{"formula": "Zn3SbI3", "sg": "Pm", "xc": "r²SCAN+rVV10", "magnetic moment per atom [μ_B/atom]": 0.00}